DFT results

ThCu₂ [No. 191] / DFT (r2SCAN) / D(E) averaged from about 0.2 eV below to about 0.2 eV above E_F: 0.648 states/eV per atom / mean Fermi velocity ⟨v_F⟩: 4.361 10⁵ m/s
Pt3Al [Pm-3m], -1.6% biaxial strain in the (001) plane / AM05 / D(E) averaged from about 0.2 eV below to about 0.2 eV above E_F: 0.671 states/eV per atom / mean Fermi velocity ⟨v_F⟩: 3.886 10⁵ m/s
NbTa5IrPt [Pmm2], on the lattice of NbMo5IrPt / DFT (PBE) / D(E) averaged from about 0.2 eV below to about 0.2 eV above E_F: 0.668 states/eV per atom
CrSi2 [I4/mmm] / DFT (r2SCAN) (remark: doubtful) / D(E) averaged from about 0.2 eV below to about 0.2 eV above E_F: 0.057 states/eV per atom